Calculated properties

CH₃CH₂I(a) → CH₃CHI(a) + H(a) on the Ru(0001) facet / RPBE//rev-vdW-DF2 (remark: only an estimate, as no saddle converged; further bonds break past the saddle; the top lies below the separated reactants or products) / activation energy (E_a) relative to the adsorbed reactant state 0.45 eV / TS energy vs. gas-phase reactant 0.00 eV